Simulation summary

Task: estimate the r2SCAN+rVV10 result for SrO(100) [Fm-3m]/SrZrO3(100) [Pm-3m].
Answer: work of separation 1.21 J/m², shortest distance across 2.27 Å and interface dipole -1.87 eV